Rb3Nb2S11 in P21/c
functional: r2SCAN+rVV10
b-axis hole mass mh,b: 4.1 mₑ
hole effective mass mh* at 3° from [001]: 9.5 mₑ

Ca3V2Si3O12 in #2
functional: r2SCAN+U
hole mass 10° off the a-axis: 5.6 mₑ
m* of holes at 9° from the normal to (001): 9.3 mₑ
effective hole mass along a direction 14 degrees from the crystallographic b axis: 11 mₑ